First-principles data

- monoclinic HfO2, Ba–C complex (Ba(Hf)–C(O)), net charge +2, at the O lattice position having 3 Hf atoms 2.04 to 2.14 Å away: r2SCAN atoms-in-molecules (AIM) charge of one oxygen atom 3.5 Å from the defect's center -1.28 e, atoms-in-molecules (AIM) charge of one oxygen atom 3.6 Å from the defect's center -1.33 e, atoms-in-molecules (AIM) charge of one oxygen atom 4.0 Å from the defect's center -1.35 e, atoms-in-molecules (AIM) charge of one oxygen atom 4.2 Å from the defect's center -1.34 e, atoms-in-molecules (AIM) charge of one oxygen atom 4.5 Å from the defect's center -1.31 e, atoms-in-molecules (AIM) charge of one oxygen atom 4.6 Å from the defect's center -1.32 e